Computed values

With DFT-PBEsol, we obtain for NiAl (CsCl prototype), Σ5 (210)[001] symmetric tilt GB, Mn on Ni site (solute coverage of one atom per 0.73 nm²) (remark: not checked against measurements) an E_seg,min (from a substitutional site in bulk NiAl, negative if bound) of -0.20 eV. Calculations on substitutional Cu on the Al sublattice at the NiAl(110)/bilayer graphene coincidence interface (interfacial area of 1.04 nm² per solute, 9:20 surface-cell matching, rotated 30°, strains of 0.8% and -1.2% applied to the graphene) with rev-vdW-DF2 (remark: not checked against measurements; an idealized interface, with no sites tried inside the graphene) yield an E_seg,min (from a substitutional site in bulk NiAl, negative if bound) of 0.16 eV.